First-principles data

- Sn$_{3}$Si$_{2}$GeO$_{12}$ (No. 3): optB88-vdW (remark: doubtful: it includes the strain energy of another functional's geometry) ΔE$_{mix}$ vs. P2 SnSiO$_{4}$ and P2 SnGeO$_{4}$ 4.672 meV atom⁻¹